Computed values

compound & system & functional & remark & ΔE(free molecule + empty glass → pre-reaction complex) [eV] \\
\hline
OSG network (SiCOH) of composition Si27C18O45H54 with 1.5 silicon atoms per CH3 group & reaction Si-O + HCl → Si-Cl + H-O of one molecule with one Si-O bond, a single 1.65 Å bond, picked for its low TS energy, between the attacked Si (bound to 3 O, 1 C) and the leaving O (bound to 2 Si, bond angle 127°) & rev-vdW-DF2 on r2SCAN+rVV10 geometries & not checked against measurements; the glass is a bond-switching model & -0.15 \\
hydrogenated amorphous silicon carbonitride (SiCN:H) with 39% H (modelled as Si36N22C28H54) & reaction Si-H + HCl → Si-Cl + H2 of one molecule with one Si-H bond, at one 1.5 Å bond picked for a low transition state, with the attacked Si bonded to 1 H, 2 N and 1 C, and the leaving H to 1 Si & PBE0-D3(BJ) on r2SCAN+rVV10 geometries & not checked against measurements; the glass is a bond-switching model & 0.26 \\